At the PET-MAD-S 1.6 (machine-learned potential) level, BiNaBaTe3 (P21/m, #11) shows a shear modulus (VRH average) of 11.82 GPa, a Hill-averaged Young's modulus of 30.24 GPa, an isotropic Poisson ratio (VRH) of 0.279, a polycrystalline longitudinal elastic wave velocity v_l of 2.563 km s⁻¹, a polycrystalline transverse sound velocity of 1.419 km s⁻¹ and an elastic-constant Debye temperature T_D of 143.3 K.
At the r²SCAN+rVV10 level, Mn5Ba5O13 (P4/m, #83) (remark: doubtful: it includes the strain energy of another functional's geometry) shows a formation enthalpy of -2.6 eV atom⁻¹.
At the WC level, anti-ReO3-type Na3N shows a B_0 of 25 GPa.
According to LDA, Zn2SnCuO4 (Imm2, #44) has a DOS within ~0.2 eV of E_F of 0.248 states/eV per atom.